Simulation summary

Cs1 F1 Rb2 Te1 in P4/mmm; r2SCAN+rVV10; density-of-states mass of conduction electrons 0.30 m_0; effective density of states for electrons at T = 300 K 4.2e+18 per cm³; energy of the next conduction band above the lowest one 0.19 eV; hole effective mass m_p* 1.1 m_0; m_dh* 1.9 m_0; VB effective density of states at 300 K 6.5e+19 per cm³